Calculated properties

According to RPBE, normal Al-O bond near the interface of a-Al2O3 on a-In3GaZn2O8 (2.8 Å into the amorphous Al2O3 from interface 2, total charge 0, reaction: Al-O + H2O → Al-OH + H-O) (remark: one path at one site in one model; the bonds that change differ from those named; may include a change elsewhere in the stack; not checked against measurements) has an initial-state energy relative to the isolated neutral site and gas-phase H2O of 0.85 eV, an energy of the transition state with respect to the neutral site plus free H2O of 1.53 eV and a formation energy of the final state from the neutral site and gas-phase H2O of 1.35 eV.